Compound & Space group & System & Functional & Remark & D(E) averaged from about 0.2 eV below to about 0.2 eV above EF [states/eV per atom] \\
\hline
LaNi2Ge2 & I4/mmm & - & LAK & - & 0.748 \\
B1 Sb1 & - & 2D form & LDA+SOC & doubtful & 0.413 \\